DFT results

bare Co(0001), surface Co atom (bonded to 9 Co, and to Cl of the adsorbate; level with the adsorbate-free surface's top heavy atom; one of 11 alike) beside reacted SnCl4 (split into Sn (on Co) and 4 × Cl (on Co)), coverage 1.19 per nm² | RPBE ΔSCF on r2SCAN+rVV10 geometries (remark: its lab check passed, but had no case like this; other products may be lower; about the mean of a spin-split line) | ΔBE(Co 2p3/2) vs. the substrate peak -0.21 eV
adsorbate-free CoSi2(111) cut to expose an intact Si-Co-Si sandwich layer, surface Co atom (bonded to 7 Si, and to Ga of the adsorbate; 0.6 Å below the adsorbate-free surface's top heavy atom) beside reacted GaCl3 (split into Cl2Ga (on Co and Si) and Cl (on Co and Si)), coverage = 0.91/nm2 | PBEsol ΔSCF on r2SCAN+rVV10 geometries (remark: its lab check passed, but had no case like this; other products may be lower) | ΔBE(Co 2p3/2) vs. the substrate peak -0.05 eV